ωB97M-V//ωB97X-D3(BJ) run on the gas-phase silylation Pt(acac)2 + SiH2Cl2 → Pt(SiHCl2)(acac) + Hacac, Hacac: acetylacetone (enol), acac: acetylacetonate (remark: not checked against measurements) finished: enthalpy of the singlet transition state for step 2 of 2 relative to the separated reactants at 298 K = 39.7 kJ/mol
ωB97M-V//ωB97X-D3(BJ) run on gas-phase dissociative ionization e⁻ + PtCp2 → PtCp⁺ + Cp + 2 e⁻ (remark: not checked against measurements; a ground state's spin is unsure) finished: thermodynamic threshold energy at 0 K = 10.43 eV
HSE06 hybrid DFT run on polar orthorhombic HfO2 [Pca21], Y atom occupying a Hf lattice site adjacent to a vacant O site (YHf–VO), charge +2, spin 1/2, on the O site with 3 Hf at a mean 2.10 Å, about C1 symmetry, nucleus: O with 3 Hf at 2.05 to 2.33 Å and 1 O at 2.30 Å, 2.3 Å from the atom with the most spin (remark: the electron may be partly the host's own) finished: PAW-sphere p spin population of the atom = 0.313 electrons
HSE06//r2SCAN+rVV10 run on 4H-SiC(000-1), with one H on each top C atom, after adsorbing 6.1 HF per nm², removal of one surface atom as SiF3(g), 0.98 nm² cell (remark: not checked against measurements; a rebuilt layer, which a real surface needn't reach; an upper bound; on the hexagonally stacked one of this polytype's two terraces) finished: lowest-energy removal cost among the sites examined, any ligands taken off the surface = 3.52 eV
r2SCAN on r2SCAN+rVV10 geometries run on amorphous La2Si2O7 network, reaction Si-O + HBr → Si-Br + H-O of one molecule with one Si-O bond, for cleavage of one 1.66 Å bond selected for a low transition-state energy, where the attacked Si has 4 O neighbors and the departing O has 2 Si neighbors, with an Si–O–Si angle of 123° (remark: not checked against measurements; a learned potential made the glass; other bonds change too; the search is unsure in glasses with a metal; the molecule is no longer intact at the start) finished: encounter complex energy relative to the infinitely separated molecule and glass = 1.22 eV
r2SCAN meta-GGA run on alpha-GaN, Sc atom occupying a Ga lattice site adjacent to a native N interstitial (Sc_Ga–N_i), net magnetization 2 μB (q = +1), 1 μB (q = 0) (remark: such barriers missed their lab check, and real ones can be far lower) finished: ΔEb for e⁻ capture (Marcus), initial charge state +1 = 0.07 eV, Marcus barrier for valence-band hole capture by the 0 charge state = 0.00 eV
HSE06 on r2SCAN geometries run on ZnSe (F-43m) with As on 6.25% of the Se sites (1.4×10²¹ cm⁻³), periodic array of neutral dopants, at the undoped r2SCAN lattice, no spin-orbit coupling (remark: this method missed its lab check) finished: calculated Eg(doped) − Eg(undoped), taken between host-like band edges = -0.187 eV
rev-vdW-DF2 run on bare Si(100), with buckled dimers (p(2×2)), band of the C-C stretch of CH bonded to two C and Hf (mixed with the bend of CH bonded to two C and Hf; the higher in wavenumber of 2 such; 2 modes per cell) at the reacting site after the step HfCp(NMe2)3 → Hf(C5H5)(NMe2)2* + NMe2*, 1.2 nm² cell (remark: not checked against measurements; the product may have lower forms) finished: infrared intensity I⊥ (per cell, field perpendicular to the surface plane) = 1.1 km/mol
harmonic transition-state theory on r2SCAN+rVV10//rev-vdW-DF2 run on dissociation of adsorbed Si2H6 into adsorbed SiH3SiH2 and H on I-precovered Mo(321) (6.3 I atoms per nm²), periodic surface cell of 1.11 square nanometres (remark: the same calculation in rev-vdW-DF2 missed its lab check on clean surfaces' barriers; the layer rearranges into a higher form than its reference, and a lower one may exist; the saddle is mainly another motion than the bond's breaking) finished: base-10 logarithm of the reaction probability per incident gas molecule at 300 °C, if not blocked by the layer = 0.0
HSE06 hybrid DFT run on zincblende GaAs, Cu atom occupying a Ga lattice site adjacent to a Ga antisite on the As site (CuGa–GaAs), ground-state configuration in each charge state finished: variation in defect formation energy with Fermi level at the top of the valence band, charge state -1, isotropic volume change of -1.5% = -4 meV, variation in defect formation energy with Fermi level at the top of the valence band, charge state -1, isotropic volume change of +1.5% = -4 meV, strain-induced change in formation energy of the defect in charge state -1 with the Fermi level at the valence band maximum, most favourable orientation, (001) biaxial strain of -2% = -195 meV, strain-induced change in formation energy of the defect in charge state -1 with the Fermi level at the valence band maximum, most favourable orientation, (001) biaxial strain of +2% = -216 meV, change in defect formation energy at -1% strain under uniaxial stress along [110] for charge state -1, most favorable orientation, Fermi level at the VBM = -114 meV, change in defect formation energy at +1% strain under uniaxial stress along [110] for charge state -1, most favorable orientation, Fermi level at the VBM = -103 meV
r2SCAN meta-GGA run on GaSb [F-43m], Be substituting for Ga at the Sb core of a 30° Shockley partial, Burgers vector 1/6⟨112⟩, line along ⟨110⟩, glide plane (111), core structure: glide set, with its core atoms paired along the line, one defect per 17.3 Å of line finished: dNN(Be) at the dislocation core, q = -1 = 2.43 Å, Löwdin charge on Be at the dislocation core in charge state -1 = 1.30 e, core-centre distance of the minimum-energy site, charge -1 = 2.2 Å, excess Voronoi volume, in the undecorated dislocation core, of the lowest-energy site for defect charge -1 = -0.8 %
r2SCAN meta-GGA run on monoclinic (P21/c) ZrO2 with Y on 6.25% of the cation sites and V on 6.25% of the cation sites, stress-free, one quasi-random Zr28Y2V2O64 cell (remark: not checked against measurements) finished: orientationally averaged ε∞ = 4.97
r2SCAN+rVV10 run on Li/Zr co-doped zinc-blende GaN (8.33% Li and 16.7% Zr, as fractions of cation sites), σ = 0, single SQS configuration, Ga36Zr8Li4N48 (remark: not checked against measurements) finished: energy relative to the wurtzite phase = 79.8 meV per formula unit
r2SCAN meta-GGA run on rhombohedral LaAlO3, Ca atom occupying a La lattice site adjacent to a F atom occupying an O lattice site (CaLa–FO), charge 0, atom: Ca with 1 F at 2.51 Å, 11 O at 2.52 to 2.87 Å and 2 Al at 3.15 Å, part of the defect finished: ground-state q_Bader(Ca) = 1.62 e
r2SCAN+rVV10 run on clean p(2×2)-reconstructed Si0.5Ge0.5(100) surface with asymmetric dimers, Cl atom (bonded to Ge of the surface) of reacted ClF3 (split into Cl (on Ge) and 3 × F (on Si)), coverage = 0.82/nm2 (remark: one random arrangement of the alloy; other products may be lower) finished: Cl–Ge bond length to the surface = 2.17 Å, height z (z = 0 at the top heavy atom of the adsorbate-free surface) = 1.6 Å
optB86b-vdW on r2SCAN geometries run on NbN [P-6m2], Pd solute, chemical-potential range limited by precipitation of the pure elements or by vacancies forming spontaneously, without other compounds as competing phases (remark: the same calculation in r2SCAN missed its lab check) finished: Q (V_Nb mechanism, equilibrium, Nb-rich, from the most stable site) = 5.81 eV, Q (V_Nb mechanism, equilibrium, N-rich, from the most stable site) = 3.14 eV
rev-vdW-DF2 run on pristine Ru(0001) slab, band of the antisymmetric Mo-F stretch of F bonded to Mo and Ru (mixed with the Ru-F stretch of F bonded to Mo and Ru; skeletal bend at Mo bonded to five F and three Ru; the lower in wavenumber of 2 such; one mode per cell) at the reacting site after the step MoF6 → MoF5* + F*, slab model with a cell area of 1.0 nm² (remark: the product may have lower forms) finished: average bond length for the stretching mode = 2.118 Å
HSE06 hybrid DFT run on MgZn3Se4 [P-43m], Ir on Zn's site, an ordered alloy, with the pure elements as reservoirs (remark: a hybrid suits this metal reservoir poorly; not checked against measurements) finished: defect formation energy at mid-gap = 3.38 eV, stable charge state q at midgap EF = 0.00 e, ΔEf(q = +2) with the Fermi energy at the VBM = 2.29 eV, ΔEf(q = +1) with the Fermi energy at the VBM = 2.55 eV, ΔEf(q = 0) with the Fermi energy at the VBM = 3.38 eV, ΔEf(q = -1) with the Fermi energy at the VBM = 5.71 eV
r2SCAN meta-GGA run on WO3 [P21/c], Bi atom occupying a W lattice site (BiW) finished: bismuth Bader net charge at a total defect charge of +3 = 2.51 e, bismuth Bader net charge at a total defect charge of -1 = 2.74 e, bismuth Bader net charge at a total defect charge of -3 = 2.16 e
PBEsol (partly with r2SCAN force constants) + T-matrix and Boltzmann transport run on bixbyite In2O3 [Ia-3], Na atom occupying an In lattice site (NaIn), C2 site of the In sublattice, net charge -2, 1x10^20 defects per cm^3, ignoring scattering by free electrons and holes (remark: the same calculation in r2SCAN missed its lab check on dopants that give free carriers; the defect's scattering is probably a little low; the change in the bonds probably reaches beyond the atoms calculated) finished: lattice thermal conductivity reduction at 300 K = 9.2 %, 300 K thermal resistivity rise due to defects = 7.9 m K/kW
r2SCAN+rVV10//rev-vdW-DF2 run on CH3N_ads → CH2N_ads + H_ads on aluminum-terminated NiAl(100) (remark: not checked against measurements) finished: ΔrE for separately adsorbed species = -0.11 eV
r2SCAN with half a core hole run on amorphous oxide with a metal composition of In:Ga:Zn = 2:3:1, O atom (neighbours Ga at 1.83 Å (which has 4 O), Zn at 1.92 Å (4 O), In at 2.09 Å (6 O)), melt-quench model no. 7, without defects, 1 eV smearing, energy calibration from the experimental ZnO peak position (remark: not checked against measurements; a learned potential made the glass) finished: O K-edge XANES peak cross-section (only peak) = 1.07 Mb
HSE06 hybrid DFT run on substitutional Zn on an Si site near the amorphous SiO2/amorphous InGaZnO4 interface, site in the amorphous SiO2 film, 2.3 Å off interface 1, CN = 4 (O) (remark: one site in one model) finished: total spin magnetic moment (q = +1) = 1 Bohr magnetons, shortest bond length of the Zn atom, to O, charge state +1 = 1.734 Å, IAO partial charge on Zn (charge state +1) = 1.50 e, Hirshfeld spin population of the most spin-polarized atom, O, charge state +1 = 0.48 Bohr magnetons
HISS + transition-state theory with a kT/h prefactor run on Ge dangling bond backed by two Si and one Ge near the interface of SiO2 on relaxed Si0.5Ge0.5(001), 0.9 Å into the Si0.5Ge0.5 from interface 1, total charge 0, reaction: Ge-H → H in one of that atom's back bonds (remark: one path at one site in one model; the same calculation in HSE06 missed its lab check) finished: log10 of the ZPE-corrected forward rate constant in s⁻¹ at 125 °C = -9.5, log10 of the ZPE-corrected forward rate constant in s⁻¹ at 400 °C = -0.1